Computed values

Crystal & Space group & Case & Theory & Remark & Result \\
\hline
GaNiPt(100) surface & C2/m & 12.0 Å film & DFT (r2SCAN) & - & surface energy 1.69 J/m2 \\
Ni2GaP & P21/c & - & MACE-MPA-0 (machine-learned potential) & - & shear modulus (Hill average) 53.11 GPa; Young's modulus (Hill average) 139.8 GPa; Poisson's ratio (Hill average) 0.316; longitudinal speed of sound in a polycrystal 5.279 km/s; transverse speed of sound in a polycrystal 2.737 km/s; elastic Debye temperature 390.2 K \\
As$_{3}$Ga$_{4}$N & Amm2 & silicon at the gallium position (next to 2 N), 1 in 16 & hybrid DFT (HSE06) & - & density of states within about 0.4 eV of the Fermi level 0.079 states/eV per atom \\
Rb2MgCdF6 & Fm-3m & - & hybrid DFT (HSE06) & - & volume 15.4 Å³/atom \\
TlNiGaF6 & P312 & neutral O interstitial, 27-atom cell & r2SCAN+rVV10 & - & net spin moment of the cell 6 μB; largest spin moment on one atom 1.753 μB \\
Ba$_{4}$Ge$_{9}$Si$_{2}$Sn & Cm & - & DFT (PBEsol) & - & volume 23.7 Å³/atom \\
Co$_{5}$Pd$_{3}$ & I4/mmm & - & EAM (force field) & - & elastic constant C44 93.52 GPa; Poisson's ratio (Hill average) 0.349 \\
ZnIn2Se4 & - & Ga substituting for Zn in a sheet, 1 in 4 & DFT (r2SCAN) & - & lattice constant a 4.048 Å; height between the outermost atoms 10.14 Å; mean distance from the doped site to its 3 nearest neighbours 2.408 Å; change in area per atom -0.482 % \\
IO$_{6}$RbSr$_{2}$ & R$\bar{3}$ & sulfur at the iodine position, 1 in 4 & DD-r2SCANH & - & calculated widest gap near the Fermi level 3.006 eV; calculated gap between filled and empty levels 2.575 eV; net spin moment of the cell 1 μB; largest spin moment on one atom 0.172 μB \\
AlY$_{2}$Zn$_{2}$(100) surface & P4/mbm & 6.9 Å film & DFT (r2SCAN) & - & density of states within about 0.2 eV of the Fermi level 0.877 states/eV per atom \\
NbRuNiAl & I-4m2 & (100) surface, 6.0 Å film & DFT (r2SCAN) & - & surface energy 2.40 J/m2 \\
Ni5As2 & C2/c & neutral Ni vacancy (11-fold site), 28-atom cell, Ni-rich & hybrid DFT (HSE06) & doubtful: it includes the strain energy of another functional's geometry & formation energy 0.31 eV \\
PSbTe$_{3}$ & C2/m & - & r2SCAN+D4 & - & density of states within about 0.4 eV of the Fermi level 0.143 states/eV per atom \\
C$_{4}$HfSi$_{2}$W & P3m1 & - & PET-MAD-S 1.6 (machine-learned potential) & - & volume 12.3 Å³/atom \\
FeGe$_{2}$Mn$_{4}$N$_{2}$V & I422 & - & BEEF-vdW & - & largest spin moment on one atom 1.980 μB \\
Cl$_{3}$LiMn & R$\bar{3}$ & - & r2SCAN+rVV10 & doubtful & mean electron effective mass 3.13 m_e \\
O$_{11}$Sr$_{4}$Zr$_{4}$ & P1 & yttrium at the zirconium position (site 4 of 4), 1 in 8 & DFT (PBEsol) & doubtful: the cell isn't fully relaxed & net spin moment of the cell 0.555 μB; largest spin moment on one atom 0.033 μB \\
AsBaPPd$_{2}$ & I4/mmm & neutral vacant phosphorus site, 30-atom cell & DFT (r2SCAN) & - & density of states within about 0.4 eV of the Fermi level 0.376 states/eV per atom \\
Ca$_{4}$S$_{5}$Sr(100) surface & C2/m & 11.6 Å film & hybrid DFT (HSE06) & - & ionization energy 5.05 eV \\
AlCoNiRh & I$\bar{4}$m2 & neutral vacant nickel site, 32-atom cell & r2SCAN+rVV10 & doubtful & net spin moment of the cell 21.14 μB \\
HoCo2Si2 & I4/mmm & - & DFT (PBEsol) & - & largest spin moment on one atom 3.695 μB \\
CuOSSc(100) surface & P4/nmm & 3.6 Å film & DFT-LDA & - & electron affinity 3.49 eV \\
CrMnO$_{8}$VW & Cmm2 & - & DFT (PBEsol) & - & net magnetic moment 0.66 μB/atom \\
famatinite Cu$_{3}$S$_{4}$Sb & - & germanium at the sulfur position, 1 in 16 & r2SCAN+D3(BJ) & - & substitution energy 1.77 eV \\
Fe$_{3}$GaTa$_{2}$ & P6$_{3}$/mmc & - & HSEsol & - & density of states within about 0.4 eV of the Fermi level 0.639 states/eV per atom; spin polarisation near the Fermi level 35.15 %; largest spin moment on one atom 2.685 μB \\
AsGa$_{3}$NSb & Cm & - & PET-OMAD-S (machine-learned potential) & - & lowest optical phonon at the zone centre (negative if imaginary) 67.88 cm⁻¹ \\
O$_{6}$SnSr$_{2}$Zr & P2$_{1}$/c & bismuth at the tin position, 1 in 4 & DFT (r2SCAN) & - & lattice constant a 5.790 Å; lattice constant b 5.831 Å; lattice constant c 10.04 Å; mean distance from the doped site to its 6 nearest neighbours 2.191 Å; change in volume per atom 2.062 % \\
Ag$_{5}$LaZn$_{7}$(100) surface & C2 & 13.7 Å film & DFT-LDA & - & work function 4.47 eV \\
CaCl$_{2}$O$_{4}$ & Ccce & 2D form, 2 layers & r2SCAN+D3(BJ) & - & cleavage energy 0.33 J/m2 \\
CoZnZr & P31m & - & hybrid DFT (HSE06) & - & density of states within about 0.4 eV of the Fermi level 0.550 states/eV per atom \\
BCCuY(100) surface & P4/nmm & 7.1 Å film & DFT-LDA & - & work function 3.75 eV \\
CrRh$_{5}$(010) surface & Cmmm & 22.4 Å film & r2SCAN+rVV10 & - & work function 5.02 eV \\